{"compound": "SrPd₂GaSn", "space_group": "P4/nmm, tetragonal", "system": "119Sn Mössbauer resonance", "method": "r²SCAN", "δ(Sn) relative to CaSnO₃ or SnO₂ [mm/s]": 1.83, "quadrupole splitting ΔEQ of Sn [mm/s]": -0.15, "Sn-site Vzz [×10²¹ V/m²]": 1.77, "(Vxx − Vyy)/Vzz at the Sn site": 0.00}
{"compound": "ScRuSn₄", "space_group": "I4/mcm, tetragonal", "system": "119Sn Mössbauer resonance", "method": "r²SCAN", "δ(Sn) relative to CaSnO₃ or SnO₂ [mm/s]": 2.12, "quadrupole splitting ΔEQ of Sn [mm/s]": 0.91, "Sn-site Vzz [×10²¹ V/m²]": -10.9, "(Vxx − Vyy)/Vzz at the Sn site": 0.25}
{"compound": "Ca2Rh2Sn", "space_group": "P4/mbm", "system": "119Sn Mössbauer spectrum", "method": "r²SCAN", "δ(Sn) relative to CaSnO₃ or SnO₂ [mm/s]": 1.67, "quadrupole splitting ΔEQ of Sn [mm/s]": -0.71, "Sn-site Vzz [×10²¹ V/m²]": 8.57, "(Vxx − Vyy)/Vzz at the Sn site": 0.00}
{"compound": "Mg₂Pd₄SnBi", "space_group": "R3̄m, rhombohedral", "system": "119Sn Mössbauer resonance", "method": "r²SCAN", "δ(Sn) relative to CaSnO₃ or SnO₂ [mm/s]": 1.44, "quadrupole splitting ΔEQ of Sn [mm/s]": 0.20, "Sn-site Vzz [×10²¹ V/m²]": -2.46, "(Vxx − Vyy)/Vzz at the Sn site": 0.00}
{"compound": "Ba2Pd6SnAs", "space_group": "R-3m", "system": "119Sn Mössbauer spectrum", "method": "r²SCAN", "δ(Sn) relative to CaSnO₃ or SnO₂ [mm/s]": 1.58, "quadrupole splitting ΔEQ of Sn [mm/s]": 1.87, "Sn-site Vzz [×10²¹ V/m²]": -22.6, "(Vxx − Vyy)/Vzz at the Sn site": 0.00}
{"compound": "CaIr₄In₂Sn₄", "space_group": "I4̄2m, tetragonal", "system": "119Sn Mössbauer resonance", "method": "r²SCAN", "δ(Sn) relative to CaSnO₃ or SnO₂ [mm/s]": 1.78, "quadrupole splitting ΔEQ of Sn [mm/s]": 2.37, "Sn-site Vzz [×10²¹ V/m²]": -28.6, "(Vxx − Vyy)/Vzz at the Sn site": 0.01}
{"compound": "A15 Mo₃Sn", "system": "119Sn Mössbauer resonance", "method": "r²SCAN", "δ(Sn) relative to CaSnO₃ or SnO₂ [mm/s]": 1.26, "quadrupole splitting ΔEQ of Sn [mm/s]": 0.00}
{"compound": "Pd9Sn2Sb", "space_group": "P4/mmm", "system": "119Sn Mössbauer spectrum", "method": "r²SCAN", "δ(Sn) relative to CaSnO₃ or SnO₂ [mm/s]": 1.69}
{"compound": "Zn2Ga6Sn", "space_group": "C2/m", "system": "119Sn Mössbauer spectrum", "method": "r²SCAN", "δ(Sn) relative to CaSnO₃ or SnO₂ [mm/s]": 2.71, "quadrupole splitting ΔEQ of Sn [mm/s]": -0.75, "Sn-site Vzz [×10²¹ V/m²]": 8.93, "(Vxx − Vyy)/Vzz at the Sn site": 0.22}
{"compound": "TaCoRuSn", "space_group": "F-43m", "system": "119Sn Mössbauer spectrum", "method": "r²SCAN", "δ(Sn) relative to CaSnO₃ or SnO₂ [mm/s]": 1.09, "quadrupole splitting ΔEQ of Sn [mm/s]": 0.00}
{"compound": "CaIrSn", "space_group": "P6̄2m, hexagonal", "system": "119Sn Mössbauer resonance", "method": "r²SCAN", "δ(Sn) relative to CaSnO₃ or SnO₂ [mm/s]": 1.71, "quadrupole splitting ΔEQ of Sn [mm/s]": 0.49, "Sn-site Vzz [×10²¹ V/m²]": -5.82, "(Vxx − Vyy)/Vzz at the Sn site": 0.39}
{"compound": "Tl₃SnV₂F₉", "space_group": "P3̄m1, trigonal", "system": "119Sn Mössbauer resonance", "method": "r²SCAN", "δ(Sn) relative to CaSnO₃ or SnO₂ [mm/s]": 4.45, "quadrupole splitting ΔEQ of Sn [mm/s]": 0.18, "Sn-site Vzz [×10²¹ V/m²]": -2.21, "(Vxx − Vyy)/Vzz at the Sn site": 0.00}
{"compound": "MgMnSn", "space_group": "Pnma, orthorhombic", "system": "119Sn Mössbauer resonance", "method": "r²SCAN", "δ(Sn) relative to CaSnO₃ or SnO₂ [mm/s]": 1.78, "quadrupole splitting ΔEQ of Sn [mm/s]": 0.68, "Sn-site Vzz [×10²¹ V/m²]": -7.28, "(Vxx − Vyy)/Vzz at the Sn site": 0.91}
{"compound": "YHfSn", "space_group": "P4/nmm, tetragonal", "system": "119Sn Mössbauer resonance", "method": "r²SCAN", "δ(Sn) relative to CaSnO₃ or SnO₂ [mm/s]": 1.66, "quadrupole splitting ΔEQ of Sn [mm/s]": -0.05, "Sn-site Vzz [×10²¹ V/m²]": 0.58, "(Vxx − Vyy)/Vzz at the Sn site": 0.00}
{"compound": "TiIrSn", "space_group": "Pnma, orthorhombic", "system": "119Sn Mössbauer resonance", "method": "r²SCAN", "δ(Sn) relative to CaSnO₃ or SnO₂ [mm/s]": 1.56, "quadrupole splitting ΔEQ of Sn [mm/s]": -0.47, "Sn-site Vzz [×10²¹ V/m²]": 5.50, "(Vxx − Vyy)/Vzz at the Sn site": 0.49}
{"compound": "Tl₃Sn₂TaS₆", "space_group": "C2/m, monoclinic", "system": "119Sn Mössbauer resonance", "method": "r2SCAN+rVV10", "δ(Sn) relative to CaSnO₃ or SnO₂ [mm/s]": 3.63, "quadrupole splitting ΔEQ of Sn [mm/s]": 0.14, "Sn-site Vzz [×10²¹ V/m²]": -1.49, "(Vxx − Vyy)/Vzz at the Sn site": 0.95}